Relaxed structures from a DFT study of atomic O adsorbed on Ir(111) precovered with 1.9 hfac per nm²

They can include metastable forms and reference structures, such as a clean host or a free molecule. Learned potentials proposed many of the starting structures, and made any amorphous part.

A slab (C15F18H3Ir150O7), relaxed in rev-vdW-DF2 with the first 100 atoms held:
193
Lattice="13.643 0 0 -6.8215 11.8152 0 0 0 30" pbc="T T F"
Ir 1.364 0.788 6
Ir 4.093 0.788 6
Ir 6.821 0.788 6
Ir 9.55 0.788 6
Ir 12.279 0.788 6
Ir 0 3.151 6
Ir 2.729 3.151 6
Ir 5.457 3.151 6
Ir 8.186 3.151 6
Ir 10.914 3.151 6
Ir -1.364 5.514 6
Ir 1.364 5.514 6
Ir 4.093 5.514 6
Ir 6.822 5.514 6
Ir 9.55 5.514 6
Ir -2.729 7.877 6
Ir 0 7.877 6
Ir 2.729 7.877 6
Ir 5.457 7.877 6
Ir 8.186 7.877 6
Ir -4.093 10.24 6
Ir -1.364 10.24 6
Ir 1.364 10.24 6
Ir 4.093 10.24 6
Ir 6.822 10.24 6
Ir 0 0 8.228
Ir 2.729 0 8.228
Ir 5.457 0 8.228
Ir 8.186 0 8.228
Ir 10.914 0 8.228
Ir -1.364 2.363 8.228
Ir 1.364 2.363 8.228
Ir 4.093 2.363 8.228
Ir 6.822 2.363 8.228
Ir 9.55 2.363 8.228
Ir -2.729 4.726 8.228
Ir 0 4.726 8.228
Ir 2.729 4.726 8.228
Ir 5.457 4.726 8.228
Ir 8.186 4.726 8.228
Ir -4.093 7.089 8.228
Ir -1.364 7.089 8.228
Ir 1.364 7.089 8.228
Ir 4.093 7.089 8.228
Ir 6.821 7.089 8.228
Ir -5.457 9.452 8.228
Ir -2.729 9.452 8.228
Ir 0 9.452 8.228
Ir 2.729 9.452 8.228
Ir 5.457 9.452 8.228
Ir 0 1.575 10.456
Ir 2.729 1.575 10.456
Ir 5.457 1.575 10.456
Ir 8.186 1.575 10.456
Ir 10.914 1.575 10.456
Ir -1.364 3.938 10.456
Ir 1.364 3.938 10.456
Ir 4.093 3.938 10.456
Ir 6.822 3.938 10.456
Ir 9.55 3.938 10.456
Ir -2.729 6.301 10.456
Ir 0 6.301 10.456
Ir 2.729 6.301 10.456
Ir 5.457 6.301 10.456
Ir 8.186 6.301 10.456
Ir -4.093 8.665 10.456
Ir -1.364 8.665 10.456
Ir 1.364 8.665 10.456
Ir 4.093 8.665 10.456
Ir 6.821 8.665 10.456
Ir -5.457 11.027 10.456
Ir -2.729 11.027 10.456
Ir 0 11.027 10.456
Ir 2.729 11.027 10.456
Ir 5.457 11.027 10.456
Ir 1.364 0.788 12.684
Ir 4.093 0.788 12.684
Ir 6.821 0.788 12.684
Ir 9.55 0.788 12.684
Ir 12.279 0.788 12.684
Ir 0 3.151 12.684
Ir 2.729 3.151 12.684
Ir 5.457 3.151 12.684
Ir 8.186 3.151 12.684
Ir 10.914 3.151 12.684
Ir -1.364 5.514 12.684
Ir 1.364 5.514 12.684
Ir 4.093 5.514 12.684
Ir 6.822 5.514 12.684
Ir 9.55 5.514 12.684
Ir -2.729 7.877 12.684
Ir 0 7.877 12.684
Ir 2.729 7.877 12.684
Ir 5.457 7.877 12.684
Ir 8.186 7.877 12.684
Ir -4.093 10.24 12.684
Ir -1.364 10.24 12.684
Ir 1.364 10.24 12.684
Ir 4.093 10.24 12.684
Ir 6.822 10.24 12.684
Ir 2.722 0.006 14.883
Ir 5.46 0.007 14.898
Ir 8.171 0.012 14.918
Ir 10.915 0.002 14.886
Ir 13.64 0.001 14.886
Ir -1.363 2.361 14.886
Ir 1.357 2.37 14.917
Ir 4.098 2.381 14.93
Ir 6.813 2.363 14.91
Ir 9.545 2.352 14.917
Ir 0.02 4.734 14.916
Ir 2.732 4.734 14.911
Ir 8.168 4.722 14.93
Ir 10.914 4.716 14.883
Ir -1.351 7.081 14.902
Ir 1.369 7.083 14.899
Ir 4.105 7.075 14.93
Ir 6.824 7.082 14.91
Ir 9.543 7.089 14.898
Ir -2.743 9.444 14.903
Ir 8.184 9.432 14.919
Ir 0.001 9.468 14.902
Ir 2.739 9.455 14.884
Ir 5.471 9.457 14.917
Ir 5.458 4.725 14.975
Ir -2.719 6.282 17.045
Ir -1.365 8.662 17.043
Ir 1.376 8.685 17.045
Ir -2.752 11.028 17.047
Ir 2.693 1.528 17.058
Ir 10.894 1.587 17.149
Ir 4.09 3.893 17.113
Ir 9.611 3.934 17.058
Ir -1.355 3.964 17.07
Ir 6.861 3.962 17.112
Ir -0.031 6.307 17.125
Ir 5.419 6.323 17.114
Ir -4.077 8.691 17.127
Ir 4.069 8.72 17.062
Ir -5.443 11.011 17.073
Ir 0.007 11.001 17.13
Ir 2.702 11.022 17.07
Ir 5.454 11.009 17.145
Ir 5.434 1.53 17.153
Ir 0.018 1.585 17.153
Ir 8.195 1.595 17.177
Ir 1.379 3.924 17.177
Ir 2.7 6.341 17.15
Ir 8.231 6.309 17.156
Ir 6.799 8.661 17.172
O 12.274 0.79 18.433
O 7.247 3.564 19.044
O 3.559 3.764 19.047
O 5.567 6.863 19.044
C 7.437 2.197 19.108
C 2.278 4.281 19.111
C 6.659 7.711 19.108
C 6.027 1.552 19.232
C 2.423 5.823 19.233
O 0.13 6.59 19.209
C 7.919 6.81 19.234
O -3.905 8.404 19.209
O -0.319 10.996 19.211
C 5.937 0.187 19.712
C 1.285 6.586 19.707
C 9.151 7.41 19.708
H 5.363 2.232 19.786
H 7.662 5.895 19.788
H 3.343 6.061 19.787
F 1.546 2.252 20.16
F 9.563 2.571 20.153
F 5.273 9.366 20.154
C 8.391 1.916 20.288
C 1.558 3.595 20.291
C 6.428 8.679 20.287
F 8.665 0.596 20.42
F 0.275 4.013 20.418
F 7.435 9.577 20.414
F 3.833 0.449 20.768
F 9.971 5.452 20.76
F 2.567 8.28 20.756
C -3.795 6.788 20.944
C 1.474 7.503 20.941
C -1.766 11.712 20.952
F -2.577 7.306 21.137
F 0.414 8.296 21.133
F -1.917 10.399 21.155
F 7.829 2.331 21.45
F 2.193 3.882 21.454
F 6.354 7.987 21.451
F 1.669 6.757 22.048
F 9.104 6.996 22.049
F 5.607 0.449 22.052

A slab (C15F18H3Ir150O7), relaxed in rev-vdW-DF2 with the first 100 atoms held:
193
Lattice="13.643 0 0 -6.8215 11.8152 0 0 0 30" pbc="T T F"
Ir 1.364 0.788 6
Ir 4.093 0.788 6
Ir 6.821 0.788 6
Ir 9.55 0.788 6
Ir 12.279 0.788 6
Ir 0 3.151 6
Ir 2.729 3.151 6
Ir 5.457 3.151 6
Ir 8.186 3.151 6
Ir 10.914 3.151 6
Ir -1.364 5.514 6
Ir 1.364 5.514 6
Ir 4.093 5.514 6
Ir 6.822 5.514 6
Ir 9.55 5.514 6
Ir -2.729 7.877 6
Ir 0 7.877 6
Ir 2.729 7.877 6
Ir 5.457 7.877 6
Ir 8.186 7.877 6
Ir -4.093 10.24 6
Ir -1.364 10.24 6
Ir 1.364 10.24 6
Ir 4.093 10.24 6
Ir 6.822 10.24 6
Ir 0 0 8.228
Ir 2.729 0 8.228
Ir 5.457 0 8.228
Ir 8.186 0 8.228
Ir 10.914 0 8.228
Ir -1.364 2.363 8.228
Ir 1.364 2.363 8.228
Ir 4.093 2.363 8.228
Ir 6.822 2.363 8.228
Ir 9.55 2.363 8.228
Ir -2.729 4.726 8.228
Ir 0 4.726 8.228
Ir 2.729 4.726 8.228
Ir 5.457 4.726 8.228
Ir 8.186 4.726 8.228
Ir -4.093 7.089 8.228
Ir -1.364 7.089 8.228
Ir 1.364 7.089 8.228
Ir 4.093 7.089 8.228
Ir 6.821 7.089 8.228
Ir -5.457 9.452 8.228
Ir -2.729 9.452 8.228
Ir 0 9.452 8.228
Ir 2.729 9.452 8.228
Ir 5.457 9.452 8.228
Ir 0 1.575 10.456
Ir 2.729 1.575 10.456
Ir 5.457 1.575 10.456
Ir 8.186 1.575 10.456
Ir 10.914 1.575 10.456
Ir -1.364 3.938 10.456
Ir 1.364 3.938 10.456
Ir 4.093 3.938 10.456
Ir 6.822 3.938 10.456
Ir 9.55 3.938 10.456
Ir -2.729 6.301 10.456
Ir 0 6.301 10.456
Ir 2.729 6.301 10.456
Ir 5.457 6.301 10.456
Ir 8.186 6.301 10.456
Ir -4.093 8.665 10.456
Ir -1.364 8.665 10.456
Ir 1.364 8.665 10.456
Ir 4.093 8.665 10.456
Ir 6.821 8.665 10.456
Ir -5.457 11.027 10.456
Ir -2.729 11.027 10.456
Ir 0 11.027 10.456
Ir 2.729 11.027 10.456
Ir 5.457 11.027 10.456
Ir 1.364 0.788 12.684
Ir 4.093 0.788 12.684
Ir 6.821 0.788 12.684
Ir 9.55 0.788 12.684
Ir 12.279 0.788 12.684
Ir 0 3.151 12.684
Ir 2.729 3.151 12.684
Ir 5.457 3.151 12.684
Ir 8.186 3.151 12.684
Ir 10.914 3.151 12.684
Ir -1.364 5.514 12.684
Ir 1.364 5.514 12.684
Ir 4.093 5.514 12.684
Ir 6.822 5.514 12.684
Ir 9.55 5.514 12.684
Ir -2.729 7.877 12.684
Ir 0 7.877 12.684
Ir 2.729 7.877 12.684
Ir 5.457 7.877 12.684
Ir 8.186 7.877 12.684
Ir -4.093 10.24 12.684
Ir -1.364 10.24 12.684
Ir 1.364 10.24 12.684
Ir 4.093 10.24 12.684
Ir 6.822 10.24 12.684
Ir 2.728 0.002 14.9
Ir 5.444 0.006 14.916
Ir 10.915 -0.001 14.88
Ir -1.358 2.378 14.898
Ir 1.372 2.374 14.928
Ir 4.087 2.356 14.906
Ir 6.806 2.353 14.898
Ir 9.552 2.361 14.89
Ir -2.71 4.734 14.913
Ir 0.004 4.731 14.91
Ir 5.439 4.723 14.929
Ir 8.184 4.718 14.879
Ir -4.081 7.08 14.905
Ir -1.358 7.081 14.898
Ir 1.376 7.073 14.933
Ir 4.095 7.099 14.94
Ir 6.81 7.089 14.903
Ir 2.741 9.448 14.905
Ir 5.449 9.442 14.917
Ir 8.169 9.439 14.91
Ir -2.729 9.466 14.905
Ir 0.008 9.453 14.883
Ir 1.373 11.811 14.899
Ir 6.806 11.812 14.893
Ir 2.729 4.72 14.973
Ir 8.195 6.266 17.044
Ir -4.086 8.663 17.046
Ir -1.355 8.681 17.046
Ir -5.495 11.022 17.044
Ir -0.032 1.52 17.053
Ir 2.719 1.531 17.147
Ir 8.202 1.558 17.069
Ir 10.905 1.618 17.076
Ir 1.351 3.881 17.111
Ir 4.139 3.935 17.103
Ir 6.881 3.931 17.059
Ir 9.556 3.922 17.07
Ir -2.76 6.297 17.123
Ir 2.692 6.312 17.103
Ir 5.499 6.298 17.146
Ir 1.307 8.682 17.068
Ir 6.864 8.66 17.132
Ir -2.716 10.993 17.13
Ir 0.029 11.041 17.066
Ir 2.682 11.065 17.148
Ir 5.479 11.05 17.136
Ir 5.462 1.592 17.194
Ir -1.343 3.921 17.194
Ir -0.029 6.328 17.155
Ir 4.06 8.577 17.33
O 4.087 10.35 18.412
O 4.49 3.566 19.044
C 4.698 2.202 19.113
O 0.85 3.77 19.053
C -0.435 4.271 19.118
O 2.878 6.602 19.073
C 3.292 1.538 19.228
C -0.312 5.823 19.232
O -2.611 6.57 19.21
C 5.254 6.676 19.245
C 3.922 7.482 19.203
O 6.97 8.387 19.224
O -3.033 10.989 19.211
C 3.244 0.178 19.732
C -1.471 6.538 19.736
H 2.624 2.21 19.788
H 5.084 5.73 19.783
H 0.602 6.065 19.795
C 6.417 7.393 19.752
F -1.161 2.231 20.149
F 6.822 2.604 20.152
C 5.653 1.941 20.297
C -1.143 3.573 20.299
F 2.511 9.071 20.319
F 5.936 0.625 20.447
F 11.22 3.993 20.449
C 3.625 8.326 20.467
F 1.089 0.006 20.659
F 7.793 5.739 20.692
F -0.595 8.513 20.662
F 4.651 9.145 20.799
C 7.109 6.865 21.032
C -1.315 7.412 21.004
C -4.422 11.698 20.995
F 5.091 2.368 21.455
F -0.493 3.841 21.459
F 3.42 7.498 21.52
F -2.498 7.808 21.484
F 7.971 7.752 21.536
F -4.213 10.46 21.454
F 2.665 0.765 21.976
F 6.21 6.538 21.977
F -0.646 6.757 21.97

A slab (C15F18H3Ir150O7), relaxed in rev-vdW-DF2 with the first 100 atoms held:
193
Lattice="13.643 0 0 -6.8215 11.8152 0 0 0 30" pbc="T T F"
Ir 1.364 0.788 6
Ir 4.093 0.788 6
Ir 6.821 0.788 6
Ir 9.55 0.788 6
Ir 12.279 0.788 6
Ir 0 3.151 6
Ir 2.729 3.151 6
Ir 5.457 3.151 6
Ir 8.186 3.151 6
Ir 10.914 3.151 6
Ir -1.364 5.514 6
Ir 1.364 5.514 6
Ir 4.093 5.514 6
Ir 6.822 5.514 6
Ir 9.55 5.514 6
Ir -2.729 7.877 6
Ir 0 7.877 6
Ir 2.729 7.877 6
Ir 5.457 7.877 6
Ir 8.186 7.877 6
Ir -4.093 10.24 6
Ir -1.364 10.24 6
Ir 1.364 10.24 6
Ir 4.093 10.24 6
Ir 6.822 10.24 6
Ir 0 0 8.228
Ir 2.729 0 8.228
Ir 5.457 0 8.228
Ir 8.186 0 8.228
Ir 10.914 0 8.228
Ir -1.364 2.363 8.228
Ir 1.364 2.363 8.228
Ir 4.093 2.363 8.228
Ir 6.822 2.363 8.228
Ir 9.55 2.363 8.228
Ir -2.729 4.726 8.228
Ir 0 4.726 8.228
Ir 2.729 4.726 8.228
Ir 5.457 4.726 8.228
Ir 8.186 4.726 8.228
Ir -4.093 7.089 8.228
Ir -1.364 7.089 8.228
Ir 1.364 7.089 8.228
Ir 4.093 7.089 8.228
Ir 6.821 7.089 8.228
Ir -5.457 9.452 8.228
Ir -2.729 9.452 8.228
Ir 0 9.452 8.228
Ir 2.729 9.452 8.228
Ir 5.457 9.452 8.228
Ir 0 1.575 10.456
Ir 2.729 1.575 10.456
Ir 5.457 1.575 10.456
Ir 8.186 1.575 10.456
Ir 10.914 1.575 10.456
Ir -1.364 3.938 10.456
Ir 1.364 3.938 10.456
Ir 4.093 3.938 10.456
Ir 6.822 3.938 10.456
Ir 9.55 3.938 10.456
Ir -2.729 6.301 10.456
Ir 0 6.301 10.456
Ir 2.729 6.301 10.456
Ir 5.457 6.301 10.456
Ir 8.186 6.301 10.456
Ir -4.093 8.665 10.456
Ir -1.364 8.665 10.456
Ir 1.364 8.665 10.456
Ir 4.093 8.665 10.456
Ir 6.821 8.665 10.456
Ir -5.457 11.027 10.456
Ir -2.729 11.027 10.456
Ir 0 11.027 10.456
Ir 2.729 11.027 10.456
Ir 5.457 11.027 10.456
Ir 1.364 0.788 12.684
Ir 4.093 0.788 12.684
Ir 6.821 0.788 12.684
Ir 9.55 0.788 12.684
Ir 12.279 0.788 12.684
Ir 0 3.151 12.684
Ir 2.729 3.151 12.684
Ir 5.457 3.151 12.684
Ir 8.186 3.151 12.684
Ir 10.914 3.151 12.684
Ir -1.364 5.514 12.684
Ir 1.364 5.514 12.684
Ir 4.093 5.514 12.684
Ir 6.822 5.514 12.684
Ir 9.55 5.514 12.684
Ir -2.729 7.877 12.684
Ir 0 7.877 12.684
Ir 2.729 7.877 12.684
Ir 5.457 7.877 12.684
Ir 8.186 7.877 12.684
Ir -4.093 10.24 12.684
Ir -1.364 10.24 12.684
Ir 1.364 10.24 12.684
Ir 4.093 10.24 12.684
Ir 6.822 10.24 12.684
Ir 2.728 0.002 14.901
Ir 5.444 0.006 14.916
Ir 10.915 0 14.88
Ir -1.358 2.378 14.898
Ir 1.372 2.374 14.928
Ir 4.086 2.356 14.906
Ir 6.806 2.353 14.898
Ir 9.552 2.361 14.89
Ir -2.71 4.734 14.912
Ir 0.004 4.731 14.91
Ir 5.439 4.723 14.929
Ir 8.184 4.718 14.879
Ir -4.081 7.08 14.905
Ir -1.358 7.081 14.898
Ir 1.376 7.073 14.933
Ir 4.095 7.099 14.94
Ir 6.81 7.089 14.903
Ir 2.741 9.448 14.905
Ir 5.449 9.441 14.917
Ir 8.169 9.439 14.91
Ir -2.729 9.466 14.905
Ir 0.008 9.453 14.883
Ir 1.373 11.811 14.899
Ir 6.806 11.812 14.893
Ir 2.729 4.72 14.973
Ir 8.195 6.266 17.044
Ir -4.086 8.663 17.046
Ir -1.355 8.681 17.046
Ir -5.495 11.022 17.044
Ir -0.031 1.52 17.053
Ir 2.719 1.531 17.148
Ir 8.202 1.558 17.069
Ir 10.905 1.618 17.076
Ir 1.35 3.881 17.111
Ir 4.139 3.935 17.103
Ir 6.881 3.931 17.059
Ir 9.556 3.922 17.07
Ir -2.76 6.297 17.123
Ir 2.692 6.313 17.103
Ir 5.499 6.297 17.145
Ir 1.307 8.682 17.068
Ir 6.864 8.66 17.133
Ir -2.715 10.993 17.13
Ir 0.029 11.041 17.066
Ir 2.682 11.065 17.147
Ir 5.479 11.05 17.136
Ir 5.463 1.592 17.193
Ir -1.344 3.922 17.194
Ir -0.029 6.328 17.155
Ir 4.06 8.578 17.329
O 4.088 10.35 18.413
O 4.494 3.566 19.044
C 4.7 2.202 19.114
O 0.847 3.768 19.053
C -0.436 4.27 19.118
O 2.877 6.605 19.074
C 3.293 1.54 19.229
C -0.312 5.821 19.233
O -2.61 6.572 19.21
C 5.252 6.675 19.245
C 3.922 7.483 19.204
O 6.972 8.382 19.226
O -3.034 10.99 19.211
C 3.24 0.179 19.73
C -1.47 6.541 19.734
H 2.624 2.213 19.788
H 5.081 5.728 19.781
H 0.602 6.064 19.795
C 6.418 7.387 19.751
F -1.176 2.231 20.143
F 6.828 2.597 20.147
C 5.656 1.941 20.297
C -1.146 3.573 20.299
F 2.518 9.077 20.32
F 5.931 0.624 20.452
F 11.221 4.003 20.455
C 3.629 8.329 20.467
F 1.089 0.12 20.686
F 7.762 5.705 20.688
F -0.524 8.476 20.679
F 4.657 9.143 20.799
C 7.111 6.85 21.027
C -1.309 7.414 21.002
C -4.43 11.704 20.991
F -2.484 7.871 21.445
F -4.304 10.437 21.395
F 5.098 2.376 21.454
F -0.489 3.829 21.457
F 3.421 7.5 21.52
F 8 7.718 21.517
F 2.736 0.708 22.003
F 6.212 6.552 21.983
F -0.702 6.731 21.99

A slab (C15F18H3Ir150O7), relaxed in rev-vdW-DF2 with the first 100 atoms held:
193
Lattice="13.643 0 0 -6.8215 11.8152 0 0 0 30" pbc="T T F"
Ir 1.364 0.788 6
Ir 4.093 0.788 6
Ir 6.821 0.788 6
Ir 9.55 0.788 6
Ir 12.279 0.788 6
Ir 0 3.151 6
Ir 2.729 3.151 6
Ir 5.457 3.151 6
Ir 8.186 3.151 6
Ir 10.914 3.151 6
Ir -1.364 5.514 6
Ir 1.364 5.514 6
Ir 4.093 5.514 6
Ir 6.822 5.514 6
Ir 9.55 5.514 6
Ir -2.729 7.877 6
Ir 0 7.877 6
Ir 2.729 7.877 6
Ir 5.457 7.877 6
Ir 8.186 7.877 6
Ir -4.093 10.24 6
Ir -1.364 10.24 6
Ir 1.364 10.24 6
Ir 4.093 10.24 6
Ir 6.822 10.24 6
Ir 0 0 8.228
Ir 2.729 0 8.228
Ir 5.457 0 8.228
Ir 8.186 0 8.228
Ir 10.914 0 8.228
Ir -1.364 2.363 8.228
Ir 1.364 2.363 8.228
Ir 4.093 2.363 8.228
Ir 6.822 2.363 8.228
Ir 9.55 2.363 8.228
Ir -2.729 4.726 8.228
Ir 0 4.726 8.228
Ir 2.729 4.726 8.228
Ir 5.457 4.726 8.228
Ir 8.186 4.726 8.228
Ir -4.093 7.089 8.228
Ir -1.364 7.089 8.228
Ir 1.364 7.089 8.228
Ir 4.093 7.089 8.228
Ir 6.821 7.089 8.228
Ir -5.457 9.452 8.228
Ir -2.729 9.452 8.228
Ir 0 9.452 8.228
Ir 2.729 9.452 8.228
Ir 5.457 9.452 8.228
Ir 0 1.575 10.456
Ir 2.729 1.575 10.456
Ir 5.457 1.575 10.456
Ir 8.186 1.575 10.456
Ir 10.914 1.575 10.456
Ir -1.364 3.938 10.456
Ir 1.364 3.938 10.456
Ir 4.093 3.938 10.456
Ir 6.822 3.938 10.456
Ir 9.55 3.938 10.456
Ir -2.729 6.301 10.456
Ir 0 6.301 10.456
Ir 2.729 6.301 10.456
Ir 5.457 6.301 10.456
Ir 8.186 6.301 10.456
Ir -4.093 8.665 10.456
Ir -1.364 8.665 10.456
Ir 1.364 8.665 10.456
Ir 4.093 8.665 10.456
Ir 6.821 8.665 10.456
Ir -5.457 11.027 10.456
Ir -2.729 11.027 10.456
Ir 0 11.027 10.456
Ir 2.729 11.027 10.456
Ir 5.457 11.027 10.456
Ir 1.364 0.788 12.684
Ir 4.093 0.788 12.684
Ir 6.821 0.788 12.684
Ir 9.55 0.788 12.684
Ir 12.279 0.788 12.684
Ir 0 3.151 12.684
Ir 2.729 3.151 12.684
Ir 5.457 3.151 12.684
Ir 8.186 3.151 12.684
Ir 10.914 3.151 12.684
Ir -1.364 5.514 12.684
Ir 1.364 5.514 12.684
Ir 4.093 5.514 12.684
Ir 6.822 5.514 12.684
Ir 9.55 5.514 12.684
Ir -2.729 7.877 12.684
Ir 0 7.877 12.684
Ir 2.729 7.877 12.684
Ir 5.457 7.877 12.684
Ir 8.186 7.877 12.684
Ir -4.093 10.24 12.684
Ir -1.364 10.24 12.684
Ir 1.364 10.24 12.684
Ir 4.093 10.24 12.684
Ir 6.822 10.24 12.684
Ir 0.007 0.002 14.91
Ir 2.723 0.017 14.931
Ir 5.464 0.01 14.917
Ir -1.346 2.36 14.929
Ir 4.089 2.37 14.91
Ir 6.804 2.37 14.918
Ir 9.553 2.353 14.884
Ir -2.721 4.725 14.899
Ir -0.005 4.719 14.911
Ir 2.715 4.713 14.93
Ir 5.453 4.721 14.898
Ir 8.172 4.717 14.902
Ir -4.079 7.082 14.902
Ir -1.361 7.068 14.916
Ir 1.354 7.092 14.917
Ir 4.085 7.092 14.883
Ir 6.821 7.106 14.903
Ir -5.461 9.459 14.898
Ir -2.72 9.458 14.883
Ir 0.003 9.452 14.886
Ir 2.726 9.454 14.887
Ir 5.474 9.464 14.919
Ir 1.363 11.814 14.885
Ir 4.096 11.801 14.917
Ir 1.366 2.363 14.975
Ir 9.538 3.918 17.045
Ir 5.445 6.322 17.047
Ir 8.187 6.303 17.043
Ir -4.071 8.666 17.046
Ir 2.728 1.529 17.113
Ir -0.038 1.598 17.113
Ir 8.178 1.601 17.07
Ir 10.854 1.569 17.062
Ir -1.413 3.944 17.15
Ir 6.849 3.945 17.129
Ir 1.403 3.964 17.113
Ir -2.749 6.326 17.125
Ir 2.752 6.356 17.057
Ir -1.382 8.643 17.07
Ir 6.807 8.638 17.128
Ir 4.114 8.66 17.073
Ir -2.694 10.977 17.057
Ir -0.021 11.04 17.149
Ir 2.743 11.039 17.145
Ir 5.445 1.558 17.176
Ir 4.121 3.982 17.153
Ir 0.02 6.295 17.178
Ir 1.364 8.644 17.153
Ir -5.441 10.985 17.157
Ir 5.449 11.049 17.171
O 1.36 10.243 18.432
O -0.432 1.2 19.043
O 3.265 1.395 19.043
O 1.247 4.484 19.047
C 4.545 1.913 19.107
C 0.161 5.336 19.111
C 6.2 11.647 19.108
C 4.399 3.456 19.232
O 6.69 4.228 19.21
C -1.104 4.441 19.232
O -2.914 6.044 19.209
O 7.138 8.634 19.209
C -6.033 11.005 19.234
C 5.536 4.217 19.71
C -2.33 5.05 19.71
C 7.704 9.639 19.71
H -0.851 3.525 19.788
H 3.478 3.691 19.787
H -5.371 11.686 19.79
F 10.896 0.209 20.153
F 1.553 6.986 20.156
F -1.541 11.699 20.153
C 5.265 1.227 20.287
C 0.397 6.302 20.291
C 5.245 11.365 20.287
F 6.546 1.647 20.417
F -0.607 7.202 20.424
F 4.969 10.045 20.415
F 10.476 3.101 20.766
F 4.229 5.864 20.808
F -3.869 9.965 20.822
C 10.617 4.435 20.951
C 5.353 5.125 20.953
C -5.064 9.345 20.954
F 6.391 5.953 21.115
F 8.793 8.033 21.106
F 9.407 4.968 21.153
F 4.626 1.509 21.45
F 0.474 5.607 21.454
F 5.808 11.776 21.45
F 5.221 4.367 22.061
F -2.271 4.632 22.051
F -5.667 9.821 22.063
